First-principles data

Compound	Space group	Case	Functional	Remark	Result
Ca2CuO3	Immm, #71	-	r2SCAN	-	decomposition energy ΔEd (compound minus competing phases) -7 meV atom⁻¹
La3Bi5O8I8	P4mm, #99	-	r2SCAN+rVV10	-	bulk modulus 34 GPa
Sr2PbO4-type Mn2GeO4	-	neutral V(O) defect	r2SCAN+U	-	vacancy-induced change in total magnetic moment 0.00 Bohr magnetons
Al2Ge5O13	C2/c, #15	H(i) defect	the study of a defect in DD-RSH-CAM (with r2SCAN+rVV10's lattice and size correction)	-	DD-RSH-CAM defect formation energy of the +1 hydrogen interstitial at the valence band edge (relative to gaseous H2) -3.49 eV
Pt3PbGe2	Cmcm, #63	-	r2SCAN	-	volume 18.9 Å³ per atom
CoSn8	P-62m, #189	-	r2SCAN+rVV10	-	crystal density 7.53 g/cm^3; decomposition energy ΔEd (compound minus competing phases) 128 meV atom⁻¹; crystal binding energy relative to isolated atoms 3.51 eV/atom; electronic density of states at the Fermi level N(EF) 0.53 per eV per atom
Co6NbTe4	P4/mmm	-	r2SCAN	-	volume 19.7 Å³ per atom
Ni3PtN	Pm-3m, #221	-	PBEsol	-	theoretical band-gap energy 0.00 eV
Ti16C5N3	Cm, #8	-	r2SCAN	-	shear modulus G 84 GPa; Young's modulus (Y) 216 GPa
KCo2Al9	P6/mmm, #191	(11-20) facet, no spin	r2SCAN	-	vacuum work function 3.95 eV
Ca2SiS4	Pnma	-	r2SCAN	-	theoretical band-gap energy 3.55 eV
RhIrP	F-43m	slab: large	r2SCAN	−1.32 eV and −1.17 eV on other faces	Ead of S using r²SCAN -2.37 eV
SmNi2As2	I4/mmm, #139	(102) facet, no spin	r2SCAN	-	surface formation energy 0.91 J m-2
NaBiTe2	Fd-3m	-	HSE06 with spin-orbit coupling	-	HSE06 direct–fundamental gap difference including SOC 0.29 eV; HSE06 band gap reduction due to spin-orbit coupling 0.84 eV
SrAcAlTiO6	P42/mmc	-	r2SCAN	-	shear modulus G 123 GPa; Young's modulus (Y) 305 GPa
Cs2SeS4	C2	-	HSE06+D3	-	theoretical minimum direct band gap 2.36 eV; theoretical electronic band gap Eg with SOC included 2.32 eV; crystal density 3.32 g/cm^3; decomposition energy ΔEd (compound minus competing phases) 78 meV atom⁻¹
Li17Zn15N16	Cmm2, #35	species: N2, start: crystal	r2SCAN	the crystal is unstable	energy cost of N2 loss -2.29 eV per molecule
Ni5Al4Sb2	P-3m1, #164	(0001) facet, no spin	r2SCAN	-	surface formation energy 0.06 J m-2
AgCdZnTe3	P-3m1, #164	-	r2SCAN+rVV10	-	volume 29.9 Å³ per atom
CoNi2	Cmcm, #63	-	r2SCAN	-	E_form 0.00 eV/atom
Na7La8NS14	Cm	-	r2SCAN	-	volume 25.1 Å³ per atom
TiFeRuSi	F-43m, #216	-	r2SCAN	-	magnetization M 0.00 Bohr magnetons per atom
TiVB3	Cmcm, #63	-	r2SCAN	-	magnetization M 0.00 Bohr magnetons per atom
Re4Te3S5	R3m	-	r2SCAN+rVV10	-	magnetization M 0.00 Bohr magnetons per atom